With GAM, we obtain for Al$_4$N$_3$Sb (Pm) (remark: doubtful: it relaxed to a cell whose proportions differ from the given one's by over 8%) a density of states within about 0.2 eV of the Fermi level of 0.251 states/eV per atom.